Relaxed structures from a DFT study of an Al vacancy near the interface of pseudomorphic Al0.25Ga0.75N on GaN(0001)

They can include metastable forms and reference structures, such as a clean host or a free molecule. Learned potentials proposed many of the starting structures, and made any amorphous part.

A periodic cell (Al19Ga140N160, charge -3), relaxed in r2SCAN:
319
Lattice="12.7344 0 0 0 11.0283 0 0 0 25.7721" pbc="T T T"
N 6.366 7.352 0.573
N -0.001 1.841 0.72
N 3.178 1.838 0.676
N 6.366 1.835 0.718
N 9.554 1.838 0.676
N 1.587 4.594 0.719
N 4.774 4.58 0.727
N 7.958 4.58 0.727
N 11.145 4.594 0.719
N -0.001 7.352 0.678
N 3.171 7.359 0.729
N 9.561 7.359 0.729
N 1.589 10.11 0.722
N 4.761 10.114 0.728
N 7.971 10.114 0.728
N 11.143 10.11 0.722
Ga 1.595 0.921 1.332
Ga 4.77 0.921 1.331
Ga 7.962 0.921 1.331
Ga 11.137 0.921 1.332
Ga 3.182 3.671 1.332
Ga 6.366 3.672 1.341
Ga 9.55 3.671 1.332
Ga 12.733 3.678 1.343
Ga 1.587 6.436 1.334
Ga 4.804 6.449 1.273
Ga 7.928 6.449 1.273
Ga 11.145 6.436 1.334
Ga -0.001 9.184 1.333
Ga 3.181 9.191 1.344
Ga 6.366 9.156 1.273
Ga 9.551 9.191 1.344
N 1.591 0.92 3.297
N 4.772 0.922 3.297
N 7.96 0.922 3.297
N 11.14 0.92 3.297
N 3.179 3.673 3.298
N 6.366 3.674 3.304
N 9.552 3.673 3.298
N 12.733 3.675 3.304
N 1.587 6.432 3.299
N 4.779 6.436 3.268
N 7.953 6.436 3.268
N 11.145 6.432 3.299
N 3.179 9.191 3.306
N 6.366 9.184 3.268
N 9.552 9.191 3.306
N 12.733 9.188 3.298
Ga -0.001 1.837 3.926
Ga 3.183 1.838 3.929
Ga 6.366 1.838 3.925
Ga 9.549 1.838 3.929
Ga 1.591 4.595 3.926
Ga 4.774 4.603 3.91
Ga 7.958 4.603 3.91
Ga 11.141 4.595 3.926
Ga 3.19 7.348 3.911
Ga 9.542 7.347 3.911
Ga -0.001 7.352 3.93
Ga 6.366 7.352 3.906
Ga 1.591 10.109 3.927
Ga 4.782 10.105 3.91
Ga 7.95 10.105 3.91
Ga 11.141 10.109 3.927
N -0.001 1.838 5.886
N 3.182 1.838 5.887
N 6.366 1.837 5.884
N 9.55 1.838 5.887
N 1.59 4.594 5.886
N 4.773 4.596 5.876
N 7.959 4.596 5.876
N 11.142 4.594 5.886
N -0.001 7.352 5.888
N 3.183 7.35 5.877
N 6.366 7.352 5.873
N 9.549 7.35 5.877
N 1.59 10.11 5.886
N 4.776 10.108 5.876
N 7.956 10.108 5.876
N 11.142 10.11 5.886
Ga 1.59 0.919 6.522
Ga 4.775 0.916 6.516
Ga 7.957 0.916 6.516
Ga 11.141 0.919 6.522
Ga 3.185 3.677 6.517
Ga 6.366 3.678 6.513
Ga 9.547 3.677 6.517
Ga 12.733 3.676 6.523
Ga 1.593 6.433 6.518
Ga 4.776 6.433 6.512
Ga 7.956 6.433 6.512
Ga 11.139 6.433 6.518
Ga -0.001 9.191 6.521
Ga 3.185 9.188 6.513
Ga 6.366 9.188 6.512
Ga 9.547 9.188 6.514
N 1.59 0.919 8.474
N 4.774 0.918 8.469
N 7.958 0.918 8.469
N 11.142 0.919 8.474
N 3.183 3.676 8.471
N 6.366 3.676 8.47
N 9.549 3.676 8.471
N 12.733 3.676 8.477
N 1.591 6.433 8.471
N 4.774 6.433 8.466
N 7.957 6.433 8.466
N 11.141 6.433 8.471
N 3.182 9.19 8.471
N 6.366 9.19 8.466
N 9.549 9.19 8.471
N 12.733 9.19 8.473
Ga -0.001 1.837 9.121
Ga 3.184 1.838 9.114
Ga 6.366 1.837 9.113
Ga 9.549 1.838 9.114
Ga 1.593 4.596 9.118
Ga 4.774 4.596 9.115
Ga 7.958 4.596 9.115
Ga 11.139 4.596 9.118
Ga -0.001 7.351 9.115
Ga 3.184 7.35 9.115
Ga 6.366 7.352 9.111
Ga 9.548 7.35 9.115
Ga 1.59 10.109 9.117
Ga 4.776 10.109 9.114
Ga 7.956 10.109 9.114
Ga 11.142 10.109 9.117
N -0.001 1.836 11.069
N 3.183 1.838 11.059
N 6.366 1.834 11.059
N 9.55 1.838 11.059
N 1.593 4.596 11.065
N 4.772 4.596 11.061
N 7.96 4.596 11.061
N 11.139 4.596 11.065
N 3.183 7.348 11.061
N 9.549 7.348 11.061
N -0.001 7.352 11.059
N 6.366 7.352 11.053
N 1.588 10.111 11.064
N 4.777 10.11 11.061
N 7.955 10.11 11.061
N 11.144 10.111 11.064
Ga 1.593 0.92 11.72
Ga 4.774 0.919 11.718
Ga 7.958 0.919 11.718
Ga 11.139 0.92 11.72
Ga 3.183 3.675 11.72
Ga 6.366 3.674 11.705
Ga 9.548 3.675 11.72
Ga 12.733 3.678 11.711
Ga 1.59 6.434 11.72
Ga 4.778 6.434 11.72
Ga 7.954 6.434 11.72
Ga 11.142 6.434 11.72
Ga -0.001 9.188 11.719
Ga 3.183 9.19 11.704
Ga 6.366 9.186 11.719
Ga 9.549 9.19 11.704
N 6.366 3.672 13.634
N 12.733 3.678 13.648
N 3.18 9.191 13.633
N 9.551 9.191 13.633
N 1.621 0.937 13.668
N 4.743 0.937 13.662
N 7.989 0.938 13.662
N 11.111 0.937 13.668
N 3.18 3.64 13.664
N 9.551 3.64 13.664
N 1.559 6.45 13.664
N 4.807 6.451 13.66
N 7.925 6.45 13.66
N 11.173 6.45 13.664
N 6.366 9.152 13.66
N 12.733 9.154 13.666
Ga -0.001 1.84 14.305
Al 3.186 1.839 14.29
Ga 6.366 1.838 14.307
Al 9.546 1.839 14.29
Ga 1.593 4.597 14.308
Ga 4.779 4.595 14.307
Ga 7.953 4.595 14.307
Ga 11.138 4.597 14.308
Al -0.001 7.35 14.29
Ga 3.187 7.354 14.307
Al 6.366 7.351 14.305
Ga 9.545 7.354 14.307
Ga 1.595 10.106 14.303
Ga 4.775 10.106 14.307
Ga 7.957 10.106 14.307
Ga 11.137 10.106 14.303
N 3.181 1.838 16.169
N 9.552 1.838 16.169
N -0.001 1.879 16.249
N 6.366 1.861 16.247
N 1.562 4.581 16.249
N 4.811 4.564 16.231
N 7.921 4.564 16.231
N 11.17 4.581 16.249
N -0.001 7.353 16.168
N 3.177 7.397 16.23
N 6.366 7.351 16.171
N 9.555 7.397 16.23
N 1.617 10.095 16.245
N 4.731 10.09 16.23
N 8.001 10.09 16.23
N 11.115 10.095 16.245
Ga 1.602 0.925 16.865
Ga 4.768 0.907 16.877
Ga 7.964 0.907 16.878
Ga 11.13 0.925 16.865
Ga 3.195 3.675 16.878
Al 6.366 3.672 16.86
Ga 9.536 3.675 16.878
Al 12.733 3.685 16.862
Ga 1.597 6.447 16.877
Ga 4.798 6.443 16.93
Ga 7.934 6.442 16.93
Ga 11.135 6.447 16.877
Ga -0.001 9.179 16.864
Al 3.188 9.187 16.858
Ga 6.366 9.164 16.93
Al 9.544 9.187 16.858
N 6.366 3.661 18.741
N 12.733 3.677 18.747
N 3.171 9.196 18.741
N 9.56 9.196 18.741
N 1.611 0.928 18.816
N 11.121 0.928 18.816
N 4.712 0.969 18.818
N 8.019 0.969 18.818
N 3.15 3.606 18.817
N 9.581 3.606 18.817
N 4.625 6.341 18.77
N 8.106 6.341 18.77
N 1.524 6.462 18.817
N 11.207 6.462 18.817
N 12.733 9.156 18.816
N 6.365 9.365 18.77
Al 3.169 1.837 19.419
Ga 6.366 1.837 19.405
Al 9.563 1.837 19.419
Ga 12.733 1.849 19.415
Ga 1.594 4.608 19.405
Ga 4.782 4.612 19.403
Ga 7.95 4.612 19.403
Ga 11.138 4.608 19.405
Ga 3.213 7.346 19.405
Ga 9.518 7.346 19.405
Al 12.733 7.355 19.42
Ga 1.603 10.096 19.417
Ga 4.791 10.093 19.405
Ga 7.94 10.093 19.405
Ga 11.129 10.096 19.417
N 3.17 1.835 21.314
N 9.562 1.835 21.314
N -0.001 7.357 21.314
N -0.001 1.877 21.381
N 6.366 1.871 21.379
N 1.555 4.58 21.378
N 4.801 4.554 21.378
N 7.931 4.553 21.378
N 11.177 4.58 21.378
N 3.165 7.396 21.379
N 9.567 7.396 21.379
N 1.62 10.09 21.384
N 4.725 10.104 21.379
N 8.006 10.104 21.379
N 11.112 10.089 21.384
Ga 4.761 6.423 21.947
Ga 7.971 6.422 21.946
N 6.366 7.352 21.918
Ga 6.366 9.206 21.946
Ga 1.596 0.919 21.974
Ga 4.765 0.922 21.967
Ga 7.967 0.922 21.967
Ga 11.136 0.919 21.974
Ga 3.182 3.669 21.968
Al 6.366 3.678 21.968
Ga 9.549 3.668 21.968
Al 12.733 3.681 21.97
Ga 1.587 6.443 21.969
Ga 11.145 6.443 21.969
Al 3.19 9.186 21.974
Al 9.542 9.186 21.974
Ga 12.733 9.182 21.975
N 1.62 0.934 23.943
N 11.112 0.934 23.943
N 4.729 0.956 23.939
N 8.003 0.956 23.939
N 3.166 3.624 23.939
N 9.566 3.624 23.939
N 6.366 3.676 23.877
N 12.733 3.673 23.874
N 1.541 6.452 23.94
N 11.191 6.452 23.94
N 12.733 9.149 23.944
N 3.18 9.191 23.881
N 9.552 9.191 23.881
N 4.725 6.404 23.964
N 8.006 6.404 23.964
N 6.366 9.247 23.964
Al 6.366 7.352 24.22
Ga -0.001 1.842 24.527
Al 3.176 1.839 24.538
Ga 6.366 1.844 24.52
Al 9.556 1.839 24.538
Ga 1.587 4.596 24.523
Ga 4.766 4.583 24.532
Ga 7.966 4.583 24.532
Ga 11.145 4.596 24.523
Ga 3.172 7.35 24.534
Ga 9.56 7.349 24.534
Al -0.001 7.35 24.54
Ga 1.596 10.103 24.529
Ga 4.77 10.123 24.533
Ga 7.962 10.123 24.533
Ga 11.136 10.102 24.529

A periodic cell (Al19Ga140N160, charge +3), relaxed in r2SCAN:
319
Lattice="12.7344 0 0 0 11.0283 0 0 0 25.7721" pbc="T T T"
N 6.358 7.342 0.635
N 3.176 1.825 0.675
N 6.359 1.828 0.717
N 9.539 1.826 0.666
N 12.724 1.829 0.714
N 1.58 4.583 0.72
N 4.768 4.586 0.711
N 7.948 4.586 0.713
N 11.133 4.583 0.713
N 3.176 7.342 0.71
N 9.538 7.342 0.709
N 12.723 7.343 0.672
N 1.583 10.098 0.718
N 4.772 10.092 0.695
N 7.943 10.091 0.692
N 11.129 10.098 0.713
Ga 7.955 0.907 1.35
Ga 4.774 6.427 1.349
Ga 7.94 6.428 1.35
Ga 6.358 9.168 1.349
Ga 1.586 0.913 1.358
Ga 4.761 0.907 1.353
Ga 11.128 0.913 1.354
Ga 3.174 3.659 1.356
Ga 6.356 3.665 1.367
Ga 9.544 3.657 1.355
Ga 12.724 3.665 1.367
Ga 1.576 6.425 1.355
Ga 11.139 6.423 1.356
Ga 3.176 9.18 1.36
Ga 9.538 9.182 1.361
Ga 12.723 9.174 1.357
N 1.589 0.914 3.3
N 4.769 0.909 3.296
N 7.955 0.909 3.293
N 11.135 0.913 3.298
N 3.18 3.667 3.299
N 6.362 3.668 3.304
N 9.544 3.667 3.297
N 12.729 3.67 3.306
N 1.586 6.429 3.298
N 4.774 6.429 3.292
N 7.949 6.429 3.291
N 11.137 6.428 3.297
N 3.181 9.184 3.3
N 6.362 9.179 3.291
N 9.543 9.184 3.299
N 12.729 9.182 3.299
Ga 3.18 1.831 3.946
Ga 6.363 1.828 3.941
Ga 9.545 1.83 3.945
Ga 12.729 1.831 3.944
Ga 1.588 4.589 3.942
Ga 4.77 4.59 3.942
Ga 7.955 4.59 3.941
Ga 11.137 4.589 3.943
Ga 3.18 7.346 3.941
Ga 6.362 7.346 3.947
Ga 9.545 7.345 3.941
Ga 12.73 7.346 3.945
Ga 1.587 10.103 3.942
Ga 4.772 10.102 3.943
Ga 7.952 10.102 3.942
Ga 11.137 10.104 3.942
N 0 1.835 5.892
N 3.185 1.835 5.895
N 6.367 1.834 5.891
N 9.549 1.835 5.893
N 1.592 4.593 5.891
N 4.775 4.594 5.892
N 7.958 4.594 5.89
N 11.142 4.593 5.891
N 0 7.349 5.893
N 9.549 7.35 5.891
N 3.185 7.35 5.892
N 6.367 7.351 5.895
N 1.593 10.106 5.892
N 4.777 10.106 5.893
N 7.957 10.106 5.892
N 11.142 10.106 5.891
Ga 1.592 0.917 6.528
Ga 4.776 0.916 6.531
Ga 7.958 0.916 6.529
Ga 11.143 0.917 6.526
Ga 0.001 3.674 6.528
Ga 3.184 3.675 6.528
Ga 6.367 3.674 6.526
Ga 9.55 3.675 6.526
Ga 1.593 6.43 6.527
Ga 4.775 6.431 6.53
Ga 7.959 6.431 6.529
Ga 11.143 6.431 6.526
Ga 0.001 9.188 6.527
Ga 3.184 9.188 6.53
Ga 6.367 9.188 6.532
Ga 9.55 9.188 6.528
N 1.597 0.921 8.484
N 4.779 0.919 8.489
N 7.962 0.92 8.487
N 11.148 0.921 8.481
N 0.006 3.679 8.485
N 3.188 3.679 8.484
N 6.37 3.678 8.484
N 9.555 3.679 8.48
N 1.597 6.434 8.483
N 4.78 6.436 8.487
N 7.962 6.435 8.486
N 11.148 6.435 8.481
N 0.006 9.192 8.482
N 3.189 9.193 8.491
N 6.37 9.192 8.491
N 9.553 9.193 8.487
Ga 0.005 1.84 9.112
Ga 3.186 1.843 9.112
Ga 6.371 1.841 9.112
Ga 9.557 1.841 9.107
Ga 1.598 4.598 9.115
Ga 4.778 4.597 9.112
Ga 7.964 4.595 9.111
Ga 11.147 4.598 9.11
Ga 0.006 7.354 9.109
Ga 3.187 7.352 9.113
Ga 6.372 7.354 9.115
Ga 9.558 7.352 9.108
Ga 1.595 10.113 9.113
Ga 4.78 10.112 9.119
Ga 7.962 10.112 9.116
Ga 11.151 10.113 9.108
N 0.01 1.842 11.074
N 3.191 1.849 11.075
N 6.374 1.846 11.078
N 9.562 1.845 11.066
N 1.605 4.603 11.079
N 4.781 4.603 11.076
N 7.968 4.598 11.073
N 11.151 4.601 11.07
N 0.013 7.358 11.069
N 3.192 7.355 11.078
N 6.376 7.359 11.084
N 9.563 7.354 11.07
N 1.599 10.118 11.077
N 4.787 10.116 11.095
N 7.963 10.117 11.089
N 11.157 10.118 11.07
Ga 1.601 0.929 11.701
Ga 4.78 0.936 11.694
Ga 7.971 0.937 11.688
Ga 11.152 0.927 11.696
Ga 0.009 3.683 11.689
Ga 3.193 3.685 11.708
Ga 6.373 3.688 11.694
Ga 9.563 3.682 11.696
Ga 1.6 6.439 11.705
Ga 4.78 6.436 11.697
Ga 7.976 6.434 11.691
Ga 11.158 6.437 11.696
Ga 0.009 9.193 11.697
Ga 3.184 9.191 11.687
Ga 6.377 9.193 11.702
Ga 9.569 9.192 11.675
N 0.014 3.686 13.646
N 9.575 9.196 13.636
N 1.636 0.949 13.675
N 11.125 0.946 13.667
N 4.752 0.959 13.676
N 8.002 0.963 13.668
N 3.201 3.659 13.686
N 6.37 3.693 13.656
N 9.567 3.651 13.664
N 1.582 6.462 13.681
N 4.815 6.457 13.674
N 7.952 6.45 13.659
N 11.193 6.459 13.663
N 0.014 9.163 13.669
N 3.186 9.191 13.657
N 6.38 9.164 13.728
Al 6.391 7.317 14.223
Ga 4.751 10.141 14.22
Ga 8.014 10.143 14.209
Ga 0.01 1.851 14.269
Al 3.187 1.861 14.266
Ga 6.378 1.861 14.268
Al 9.573 1.857 14.255
Ga 1.6 4.605 14.275
Ga 4.786 4.614 14.295
Ga 7.978 4.597 14.274
Ga 11.157 4.606 14.27
Al 0.015 7.36 14.258
Ga 3.2 7.353 14.286
Ga 9.573 7.353 14.263
Ga 1.593 10.124 14.268
Ga 11.165 10.122 14.263
N 9.566 1.846 16.16
N 0.011 1.885 16.238
N 3.198 1.864 16.175
N 6.374 1.893 16.247
N 1.574 4.588 16.245
N 7.94 4.578 16.227
N 11.187 4.587 16.236
N 6.405 7.342 16.158
N 0.024 7.361 16.162
N 9.576 7.402 16.217
N 1.638 10.107 16.24
N 8.02 10.117 16.24
N 11.127 10.102 16.233
N 4.825 4.635 16.297
N 3.222 7.394 16.281
N 4.75 10.111 16.259
Ga 6.392 9.195 16.392
Ga 1.603 0.942 16.825
Ga 11.152 0.931 16.824
Ga 4.78 0.959 16.816
Ga 7.979 0.959 16.805
Al 0.009 3.687 16.829
Ga 3.196 3.704 16.84
Al 6.387 3.703 16.84
Ga 9.565 3.686 16.829
Ga 1.597 6.441 16.826
Ga 11.165 6.443 16.829
Ga 0.012 9.189 16.812
Al 3.179 9.198 16.821
Al 9.582 9.183 16.803
Ga 8.007 6.429 16.879
Ga 4.839 6.495 16.876
N 0.012 3.682 18.728
N 6.374 3.683 18.744
N 3.154 9.195 18.727
N 9.578 9.174 18.708
N 11.118 0.927 18.795
N 1.632 0.958 18.796
N 4.745 0.966 18.793
N 7.991 0.953 18.784
N 9.572 3.623 18.791
N 3.209 3.691 18.811
N 8.049 6.385 18.754
N 1.571 6.454 18.796
N 11.21 6.456 18.791
N 0.01 9.146 18.784
N 4.894 6.567 18.985
Al 3.157 1.898 19.404
Ga 6.376 1.865 19.422
Al 9.59 1.868 19.394
Ga 12.73 1.861 19.402
Ga 1.579 4.598 19.414
Ga 7.979 4.624 19.37
Ga 11.152 4.601 19.386
Ga 9.538 7.312 19.371
Al 12.732 7.349 19.398
Ga 1.534 10.143 19.409
Ga 11.188 10.106 19.4
Ga 4.82 4.568 19.467
Ga 3.082 7.402 19.462
Ga 4.457 10.282 19.503
Ga 8.284 10.263 19.479
N 5.758 7.489 19.621
N 5.924 7.419 20.887
N 3.165 1.826 21.286
N 9.536 1.806 21.281
N 9.543 7.381 21.347
N 12.716 7.352 21.287
N 7.973 10.061 21.327
N 6.358 1.864 21.366
N 12.719 1.865 21.358
N 4.784 4.523 21.395
N 7.912 4.545 21.35
N 1.541 4.566 21.367
N 11.161 4.565 21.354
N 3.109 7.389 21.384
N 1.603 10.088 21.357
N 4.698 10.106 21.358
N 11.09 10.073 21.352
Ga 6.329 9.211 21.895
Ga 1.575 0.918 21.986
Ga 7.951 0.938 21.998
Ga 11.133 0.905 21.98
Ga 4.748 0.962 22.008
Ga 3.138 3.638 22.001
Ga 9.569 3.623 21.975
Al 6.358 3.659 22.001
Al 12.717 3.66 21.978
Ga 4.632 6.341 21.985
Ga 8.18 6.276 22.031
Ga 1.524 6.412 22.002
Ga 11.172 6.415 21.977
Al 3.126 9.179 22.012
Al 9.558 9.16 21.99
Ga 12.716 9.173 21.988
N 6.35 9.11 23.828
N 1.614 0.928 23.927
N 4.728 0.924 23.932
N 7.979 0.916 23.923
N 11.096 0.925 23.922
N 3.167 3.62 23.936
N 9.537 3.618 23.919
N 6.356 3.656 23.873
N 12.719 3.664 23.862
N 1.538 6.439 23.937
N 4.796 6.439 23.892
N 7.908 6.437 23.896
N 11.162 6.441 23.921
N 12.72 9.139 23.928
N 3.165 9.18 23.872
N 9.537 9.178 23.857
Ga 12.721 1.834 24.549
Ga 11.137 4.577 24.549
Al 6.347 7.334 24.523
Ga 4.757 10.088 24.533
Ga 7.947 10.082 24.529
Al 3.165 1.824 24.566
Ga 6.355 1.824 24.561
Al 9.544 1.819 24.555
Ga 1.567 4.576 24.558
Ga 4.765 4.568 24.552
Ga 7.941 4.553 24.56
Ga 3.16 7.346 24.552
Al 12.719 7.343 24.562
Ga 9.555 7.356 24.557
Ga 1.574 10.103 24.558
Ga 11.13 10.101 24.551

A periodic cell (Al19Ga140N160, charge +3), relaxed in r2SCAN:
319
Lattice="12.7344 0 0 0 11.0283 0 0 0 25.7721" pbc="T T T"
N 6.38 7.349 0.633
N 0.013 1.837 0.717
N 3.197 1.836 0.67
N 6.378 1.836 0.715
N 9.561 1.833 0.674
N 1.603 4.592 0.715
N 4.79 4.601 0.692
N 7.97 4.594 0.708
N 11.158 4.59 0.721
N 0.017 7.35 0.671
N 3.207 7.347 0.691
N 9.562 7.349 0.709
N 1.608 10.104 0.713
N 4.788 10.104 0.709
N 7.97 10.104 0.714
N 11.155 10.104 0.718
Ga 3.198 3.67 1.349
Ga 4.798 6.436 1.347
Ga 7.964 6.435 1.348
Ga 6.379 9.176 1.349
Ga 1.609 0.919 1.356
Ga 4.781 0.921 1.357
Ga 7.975 0.921 1.359
Ga 11.15 0.919 1.357
Ga 0.013 3.672 1.37
Ga 6.377 3.676 1.359
Ga 9.563 3.666 1.355
Ga 1.603 6.434 1.35
Ga 11.163 6.433 1.355
Ga 0.013 9.181 1.357
Ga 3.195 9.183 1.36
Ga 9.565 9.186 1.366
N 1.601 0.918 3.299
N 4.78 0.917 3.298
N 7.966 0.918 3.299
N 11.147 0.919 3.3
N 0.008 3.675 3.308
N 3.193 3.675 3.293
N 6.372 3.676 3.298
N 9.556 3.674 3.298
N 1.601 6.434 3.294
N 4.786 6.434 3.289
N 7.961 6.434 3.291
N 11.151 6.434 3.298
N 0.008 9.187 3.299
N 3.191 9.186 3.299
N 6.373 9.184 3.291
N 9.556 9.189 3.304
Ga 0.006 1.836 3.944
Ga 3.19 1.838 3.945
Ga 6.373 1.837 3.942
Ga 9.557 1.837 3.947
Ga 1.601 4.596 3.942
Ga 4.782 4.596 3.941
Ga 7.965 4.596 3.941
Ga 11.148 4.595 3.942
Ga 3.192 7.35 3.942
Ga 9.556 7.35 3.941
Ga 0.008 7.351 3.945
Ga 6.374 7.351 3.946
Ga 1.599 10.108 3.942
Ga 4.782 10.107 3.941
Ga 7.963 10.107 3.942
Ga 11.15 10.109 3.943
N 0.001 1.838 5.893
N 3.185 1.841 5.893
N 6.368 1.84 5.891
N 9.551 1.839 5.894
N 1.594 4.597 5.893
N 4.777 4.598 5.891
N 7.959 4.597 5.891
N 11.143 4.596 5.891
N 0.002 7.352 5.893
N 3.186 7.352 5.892
N 6.367 7.352 5.894
N 9.55 7.352 5.891
N 1.594 10.109 5.892
N 4.777 10.109 5.891
N 7.958 10.109 5.891
N 11.143 10.11 5.891
Ga 1.592 0.92 6.527
Ga 4.776 0.92 6.526
Ga 7.959 0.92 6.527
Ga 11.143 0.919 6.529
Ga 0 3.677 6.527
Ga 3.185 3.678 6.529
Ga 6.367 3.678 6.529
Ga 9.551 3.678 6.528
Ga 1.593 6.434 6.53
Ga 4.776 6.434 6.532
Ga 7.959 6.434 6.53
Ga 11.142 6.433 6.527
Ga 0 9.191 6.527
Ga 3.184 9.19 6.529
Ga 6.368 9.191 6.53
Ga 9.551 9.191 6.527
N 1.586 0.922 8.482
N 4.771 0.922 8.481
N 7.954 0.922 8.482
N 11.137 0.921 8.483
N 3.18 3.68 8.487
N 6.361 3.68 8.489
N 9.545 3.68 8.483
N 12.728 3.679 8.486
N 1.587 6.437 8.488
N 4.77 6.435 8.491
N 7.952 6.436 8.487
N 11.136 6.435 8.482
N 3.178 9.191 8.488
N 6.363 9.191 8.486
N 9.546 9.192 8.484
N 12.727 9.193 8.482
Ga 3.178 1.839 9.107
Ga 6.363 1.839 9.111
Ga 9.546 1.842 9.111
Ga 12.727 1.839 9.111
Ga 1.585 4.598 9.11
Ga 4.77 4.598 9.118
Ga 7.956 4.598 9.113
Ga 11.134 4.599 9.114
Ga 3.178 7.353 9.116
Ga 6.362 7.355 9.115
Ga 9.546 7.354 9.112
Ga 12.725 7.356 9.11
Ga 1.582 10.113 9.109
Ga 4.771 10.114 9.108
Ga 7.955 10.113 9.111
Ga 11.136 10.113 9.113
N 3.172 1.841 11.067
N 6.359 1.84 11.074
N 9.541 1.845 11.071
N 12.721 1.84 11.074
N 1.58 4.599 11.075
N 4.765 4.602 11.093
N 7.953 4.601 11.077
N 11.127 4.603 11.079
N 3.172 7.352 11.09
N 6.355 7.356 11.084
N 9.539 7.354 11.075
N 12.717 7.356 11.072
N 1.574 10.115 11.072
N 4.767 10.118 11.071
N 7.951 10.115 11.073
N 11.131 10.114 11.076
Ga 1.579 0.925 11.696
Ga 4.764 0.927 11.696
Ga 7.953 0.924 11.699
Ga 11.128 0.923 11.7
Ga 3.165 3.674 11.689
Ga 6.366 3.676 11.686
Ga 9.54 3.678 11.705
Ga 12.717 3.678 11.687
Ga 1.566 6.436 11.69
Ga 4.767 6.44 11.702
Ga 7.953 6.436 11.697
Ga 11.126 6.439 11.706
Ga 3.17 9.205 11.676
Ga 6.359 9.203 11.691
Ga 9.54 9.191 11.695
Ga 12.719 9.194 11.7
N 12.714 3.682 13.646
N 3.162 9.209 13.638
N 1.604 0.944 13.667
N 4.731 0.947 13.665
N 7.979 0.944 13.667
N 11.095 0.94 13.671
N 3.16 3.641 13.669
N 6.366 3.676 13.656
N 9.531 3.651 13.682
N 1.526 6.453 13.67
N 4.788 6.459 13.729
N 7.916 6.455 13.674
N 11.144 6.458 13.684
N 6.354 9.175 13.66
N 9.535 9.185 13.655
N 12.714 9.159 13.672
Ga 4.761 4.558 14.218
Ga 3.123 7.383 14.21
Al 6.385 7.389 14.224
Al 3.166 1.834 14.255
Ga 6.359 1.83 14.271
Al 9.537 1.844 14.262
Ga 12.713 1.843 14.267
Ga 1.566 4.595 14.262
Ga 7.95 4.608 14.286
Ga 11.126 4.601 14.275
Ga 9.526 7.356 14.294
Al 12.699 7.362 14.262
Ga 1.563 10.122 14.264
Ga 4.762 10.123 14.264
Ga 7.952 10.121 14.274
Ga 11.122 10.114 14.274
N 3.167 1.846 16.16
N 6.354 1.876 16.241
N 9.537 1.85 16.164
N 12.716 1.881 16.235
N 1.543 4.583 16.239
N 11.157 4.586 16.245
N 3.14 7.401 16.243
N 6.355 7.39 16.16
N 12.697 7.356 16.172
N 1.597 10.096 16.235
N 4.716 10.103 16.22
N 7.982 10.099 16.227
N 11.088 10.09 16.244
N 4.791 4.573 16.255
N 7.907 4.605 16.28
N 9.488 7.376 16.294
Ga 4.755 6.452 16.392
Ga 1.573 0.929 16.812
Ga 4.754 0.925 16.828
Ga 7.961 0.92 16.83
Ga 11.121 0.924 16.826
Ga 3.149 3.665 16.809
Al 6.367 3.666 16.82
Ga 9.544 3.674 16.827
Al 12.712 3.677 16.827
Ga 1.539 6.432 16.806
Ga 11.107 6.436 16.839
Al 3.166 9.221 16.805
Al 9.524 9.197 16.839
Ga 12.708 9.193 16.829
Ga 7.874 6.456 16.875
Ga 6.347 9.232 16.881
N 6.386 3.647 18.725
N 12.73 3.688 18.729
N 3.167 9.225 18.71
N 9.537 9.187 18.742
N 11.112 0.938 18.791
N 1.599 0.952 18.782
N 4.711 0.968 18.796
N 8.021 0.957 18.794
N 3.16 3.646 18.786
N 9.562 3.644 18.797
N 1.52 6.448 18.783
N 11.117 6.452 18.81
N 12.721 9.151 18.799
N 6.358 9.304 18.756
N 7.785 6.463 18.985
Al 3.148 1.806 19.396
Ga 6.384 1.757 19.393
Al 9.569 1.83 19.399
Ga 12.716 1.854 19.404
Ga 1.562 4.589 19.419
Ga 11.149 4.595 19.416
Al 12.664 7.361 19.4
Ga 4.803 10.105 19.374
Ga 7.933 10.097 19.371
Ga 11.124 10.116 19.406
Ga 1.546 10.154 19.4
Ga 4.794 4.233 19.497
Ga 7.976 4.471 19.46
Ga 9.55 7.407 19.466
Ga 2.862 7.56 19.48
N 6.556 6.74 19.619
N 6.533 6.926 20.884
N 3.178 1.835 21.283
N 9.583 1.823 21.288
N 0.032 7.349 21.283
N 3.215 7.389 21.323
N 4.745 10.091 21.349
N 0.012 1.871 21.359
N 6.379 1.857 21.354
N 4.816 4.527 21.355
N 7.97 4.508 21.383
N 1.57 4.573 21.362
N 11.197 4.572 21.368
N 9.613 7.394 21.395
N 1.641 10.082 21.351
N 8.024 10.086 21.352
N 11.126 10.084 21.362
Ga 4.775 6.389 21.89
Ga 1.595 0.914 21.986
Ga 8.007 0.947 21.981
Ga 11.161 0.908 21.986
Ga 4.758 0.954 21.98
Ga 3.152 3.641 22.006
Al 6.407 3.637 22.008
Ga 9.612 3.627 22.003
Al 0.01 3.662 21.985
Ga 1.577 6.412 21.998
Ga 8.115 6.353 21.983
Ga 11.204 6.423 22
Ga 0.011 9.18 21.982
Al 3.197 9.211 21.99
Al 9.583 9.194 21.999
Ga 6.388 9.464 22.033
N 4.851 6.458 23.824
N 1.642 0.933 23.926
N 4.753 0.933 23.92
N 8.009 0.934 23.924
N 11.125 0.934 23.929
N 3.2 3.634 23.929
N 9.573 3.628 23.937
N 0.019 3.672 23.866
N 6.384 3.665 23.869
N 7.943 6.447 23.89
N 11.203 6.447 23.935
N 1.583 6.45 23.922
N 0.017 9.144 23.924
N 6.384 9.145 23.896
N 3.198 9.184 23.856
N 9.57 9.188 23.873
Ga 4.8 4.59 24.531
Al 6.391 7.342 24.521
Ga 3.21 7.353 24.528
Ga 9.58 7.358 24.55
Ga 0.014 1.839 24.552
Al 3.194 1.831 24.561
Ga 6.381 1.83 24.556
Al 9.572 1.83 24.563
Ga 1.598 4.586 24.557
Ga 7.976 4.578 24.55
Ga 11.17 4.586 24.559
Al 0.021 7.353 24.561
Ga 1.604 10.104 24.55
Ga 4.765 10.108 24.557
Ga 8.004 10.11 24.561
Ga 11.162 10.106 24.554
